compound  system  theory  remark  relative change in interlayer spacing from the bulk value for cation layers 7 and 8 (layer 1 at the face with the higher vacuum level) [%]
a free-standing (112) film of 8 cation layers cut from tetragonal (P42/nmc) HfO2  indexed on a 3.6 × 3.6 × 5.2 Å cell, with 3 HCl taken up on each face per 36 Å² cell  r2SCAN+rVV10  not checked against measurements; it may have no barrier to the lower form; sensitive to the arrangement of H; only metastable  1.7
free-standing (011) slab of monoclinic (P21/c) Hf0.5Zr0.5O2 with 8 cation layers  cations ordered in alternating Hf and Zr planes, 1 HF per surface, in-plane cell area 38 Å²  r2SCAN+rVV10  not checked against measurements; sensitive to the arrangement of H  -8.0